Calculated properties

Calculations on La2AlGaO6 in R-3 with MACE-MPA-0+D3(BJ) (machine-learned potential) (remark: doubtful: the cell is unstable against strain in DFT) yield a shear modulus (Hill average) of 93.43 GPa, a Young's modulus (Hill average) of 240.4 GPa, a Poisson's ratio (Hill average) of 0.287, a longitudinal speed of sound in a polycrystal of 6.756 km/s, a transverse speed of sound in a polycrystal of 3.694 km/s and an elastic Debye temperature of 544.7 K. Calculations on PdNiGeSi in Pmn2_1, #31 with MACE-MPA-0 (machine-learned potential) yield a shear modulus (Hill average) of 53.80 GPa, a Young's modulus (Hill average) of 142.8 GPa, a Poisson's ratio (Hill average) of 0.327, a longitudinal speed of sound in a polycrystal of 5.190 km/s, a transverse speed of sound in a polycrystal of 2.631 km/s and an elastic Debye temperature of 362.6 K. With MACE-MPA-0 (machine-learned potential), we obtain for zirconium tantalum iridium silicide (ZrTaIr2Si2) in Pmn2_1, #31 a shear modulus (Hill average) of 112.5 GPa, a Young's modulus (Hill average) of 291.6 GPa, a Poisson's ratio (Hill average) of 0.295, a longitudinal speed of sound in a polycrystal of 5.526 km/s, a transverse speed of sound in a polycrystal of 2.977 km/s and an elastic Debye temperature of 396.5 K. Calculations on CdZnO2 in Cmmm with LDA yield a shear modulus (Hill average) of 17.49 GPa and a Young's modulus (Hill average) of 50.20 GPa. Calculations on CdMg3SeTe2S in Pmm2 with PET-MAD-S 1.6 (machine-learned potential) yield a shear modulus (Hill average) of 16.25 GPa, a Young's modulus (Hill average) of 43.35 GPa, a highest zone-centre vibration of the computed cell of 315.8 cm⁻¹, an energy of mixing from CdMg3SeTe3 and CdMg3SeS3 in the Pmm2 structure of 13.97 meV/atom, a Poisson's ratio (Hill average) of 0.334 and a longitudinal speed of sound in a polycrystal of 4.077 km/s. With PET-MAD-S 1.6 (machine-learned potential), we obtain for Cd10SeSTe8 in Cm, #8 a shear modulus (Hill average) of 12.67 GPa, a Young's modulus (Hill average) of 34.39 GPa, a highest zone-centre vibration of the computed cell of 252.6 cm⁻¹, an energy of mixing from Cd5SeTe4 and Cd5STe4 in the R3m structure of -0.467 meV/atom, a Poisson's ratio (Hill average) of 0.357 and a longitudinal speed of sound in a polycrystal of 3.190 km/s. Calculations on FeCoPt2 intermetallic in Cmmm, #65 with EAM (force field) yield a shear modulus (Hill average) of 61.41 GPa, a Young's modulus (Hill average) of 168.8 GPa and a Poisson's ratio (Hill average) of 0.374. With MACE-MPA-0 (machine-learned potential), we obtain for Sc4Al3Cu intermetallic in Im-3m, #229 a shear modulus (Hill average) of 52.44 GPa, a Young's modulus (Hill average) of 129.3 GPa, a highest zone-centre vibration of the computed cell of 296.8 cm⁻¹ and a Poisson's ratio (Hill average) of 0.233. With PET-OMat-S (machine-learned potential), we obtain for Cu4MnCdSn2S8 in Amm2, #38 a shear modulus (Hill average) of 24.06 GPa, a Young's modulus (Hill average) of 64.18 GPa, a highest zone-centre vibration of the computed cell of 337.6 cm⁻¹, an energy of mixing from Cu2MnSnS4 and Cu2CdSnS4 in the I-42m structure of 1.964 meV/atom, a Poisson's ratio (Hill average) of 0.334 and a longitudinal speed of sound in a polycrystal of 4.633 km/s. With SevenNet-l3i5 (machine-learned potential), we obtain for tantalum vanadium nitride (TaVN2) in Imm2, #44 a shear modulus (Hill average) of 114.7 GPa, a Young's modulus (Hill average) of 300.8 GPa, a Poisson's ratio (Hill average) of 0.311, a longitudinal speed of sound in a polycrystal of 6.209 km/s, a transverse speed of sound in a polycrystal of 3.250 km/s and an elastic Debye temperature of 503.4 K. Calculations on YAlO3 in R-3 with MACE-MPA-0 (machine-learned potential) yield a shear modulus (Hill average) of 69.54 GPa, a Young's modulus (Hill average) of 183.6 GPa, an elastic constant C11 of 287.9 GPa, an elastic constant C12 of 144.3 GPa, an elastic constant C13 of 95.32 GPa and an elastic constant C33 of 286.6 GPa. With PET-OMat-S (machine-learned potential), we obtain for sodium manganese nickel chloride (Na4MnNiCl8) in P2/m, #10 a shear modulus (Hill average) of 12.28 GPa, a Young's modulus (Hill average) of 32.03 GPa, a highest zone-centre vibration of the computed cell of 260.3 cm⁻¹, an energy of mixing from Na2MnCl4 and Na2NiCl4 in the Pbam structure of 0.108 meV/atom, a Poisson's ratio (Hill average) of 0.304 and a longitudinal speed of sound in a polycrystal of 4.109 km/s. Calculations on Pb4S2SeTe in P2/m, #10 with MACE-MPA-0 (machine-learned potential) yield a shear modulus (Hill average) of 21.80 GPa, a Young's modulus (Hill average) of 55.97 GPa, a Poisson's ratio (Hill average) of 0.284, a longitudinal speed of sound in a polycrystal of 3.083 km/s, a transverse speed of sound in a polycrystal of 1.694 km/s and an elastic Debye temperature of 180.8 K. Calculations on Mg3Se2S in Cmc2_1, #36 with PET-MAD-S 1.6 (machine-learned potential) yield a shear modulus (Hill average) of 17.82 GPa, a Young's modulus (Hill average) of 47.85 GPa, a highest zone-centre vibration of the computed cell of 334.6 cm⁻¹, an energy of mixing from MgSe and MgS in the P63mc structure of 1.574 meV/atom, a Poisson's ratio (Hill average) of 0.342 and a longitudinal speed of sound in a polycrystal of 5.065 km/s. With PET-MAD-S 1.6 (machine-learned potential), we obtain for SnGeSiN4 in P2_1/m, #11 a shear modulus (Hill average) of 64.47 GPa, a Young's modulus (Hill average) of 173.0 GPa, a Poisson's ratio (Hill average) of 0.342, a Vickers hardness (empirical estimate) of 9.735 GPa, a longitudinal speed of sound in a polycrystal of 7.303 km/s and a transverse speed of sound in a polycrystal of 3.582 km/s. Calculations on CeZrO2S2 in R3m, #160 with PBE+D3(BJ) yield a shear modulus (Hill average) of 21.32 GPa, a Young's modulus (Hill average) of 56.09 GPa, an elastic constant C11 of 137.1 GPa, an elastic constant C12 of 39.38 GPa and an elastic constant C13 of 26.25 GPa. Calculations on CsPbBrCl2 in Pmn2_1, #31 with PET-OMAD-S+D3(BJ) (machine-learned potential) yield a shear modulus (Hill average) of 8.90 GPa, a Young's modulus (Hill average) of 23.28 GPa, a highest zone-centre vibration of the computed cell of 218.1 cm⁻¹, an energy of mixing from CsPbBr3 and CsPbCl3 in the Pnma structure of 2.752 meV/atom, a Poisson's ratio (Hill average) of 0.308 and a longitudinal speed of sound in a polycrystal of 2.507 km/s. With PBEsol, we obtain for NaKCl2 in P4/mmm a shear modulus (Hill average) of 11.87 GPa, a Young's modulus (Hill average) of 30.17 GPa, an elastic constant C11 of 36.79 GPa, an elastic constant C12 of 21.15 GPa, an elastic constant C13 of 7.77 GPa and an elastic constant C33 of 50.46 GPa. With MACE-MPA-0+D3(BJ) (machine-learned potential), we obtain for SnGe2S4O2 in P1, #1 a shear modulus (Hill average) of 14.81 GPa, a Young's modulus (Hill average) of 38.29 GPa, a highest zone-centre vibration of the computed cell of 720.6 cm⁻¹, an energy of mixing from SnGe2O6 and SnGe2S6 in the C2 structure of 65.60 meV/atom, a Poisson's ratio (Hill average) of 0.293 and a longitudinal speed of sound in a polycrystal of 3.704 km/s. Calculations on tantalum vanadium phosphide (TaVP2) in Imm2, #44 with MACE-MPA-0 (machine-learned potential) yield a shear modulus (Hill average) of 132.0 GPa and a Young's modulus (Hill average) of 325.2 GPa. Calculations on SiGe3S4Se4 in P1, #1 with PET-OMAD-S+D3(BJ) (machine-learned potential) yield a shear modulus (Hill average) of 17.79 GPa, a Young's modulus (Hill average) of 43.50 GPa, a highest zone-centre vibration of the computed cell of 519.2 cm⁻¹, an energy of mixing from GeSSe and SiSSe in the Pc structure of -7.964 meV/atom, a Poisson's ratio (Hill average) of 0.222 and a longitudinal speed of sound in a polycrystal of 3.434 km/s. With PET-OMat-S (machine-learned potential), we obtain for RuNiPtAl3 intermetallic in C2/m, #12 a shear modulus (Hill average) of 69.69 GPa, a Young's modulus (Hill average) of 185.1 GPa, a highest zone-centre vibration of the computed cell of 363.1 cm⁻¹, an energy of mixing from RuNi2Al3 and RuPt2Al3 in the Cmmm structure of 5.569 meV/atom, a Poisson's ratio (Hill average) of 0.328 and a longitudinal speed of sound in a polycrystal of 5.504 km/s. Calculations on Hf3Se5S in P31m, #157 with MACE-MPA-0+D3(BJ) (machine-learned potential) yield a shear modulus (Hill average) of 27.47 GPa, a Young's modulus (Hill average) of 65.53 GPa, an elastic constant C11 of 120.5 GPa, an elastic constant C12 of 16.53 GPa, an elastic constant C13 of 8.96 GPa and an elastic constant C33 of 45.40 GPa. Calculations on ScCu2InO4 in C2/m with MACE-MPA-0+D3(BJ) (machine-learned potential) yield a shear modulus (Hill average) of 36.00 GPa, a Young's modulus (Hill average) of 98.84 GPa, a Poisson's ratio (Hill average) of 0.373, a longitudinal speed of sound in a polycrystal of 5.718 km/s, a transverse speed of sound in a polycrystal of 2.575 km/s and an elastic Debye temperature of 363.9 K.